Simulation summary

With HSE, we obtain for a Rh interstitial defect (Rh$_\text{i}$) in β-Si$_{3}$N$_{4}$ in P6$_{3}$/m (charge +2, spin 1/2, about Ci symmetry, nucleus: Rh with 6 N at 2.29 to 2.49 Å, part of the defect and with the most spin) (remark: transition-metal guests' couplings missed their lab check; the orbital term is left out, and may be large) a smallest-magnitude principal value of the ¹⁰³Rh hyperfine tensor of 4.71 MHz, a middle-magnitude eigenvalue of the ¹⁰³Rh hyperfine tensor A of 51.1 MHz, a largest-magnitude principal value of the ¹⁰³Rh hyperfine tensor of 81.6 MHz and a core-polarization contribution to the ¹⁰³Rh Fermi-contact hyperfine term of 15.2 MHz.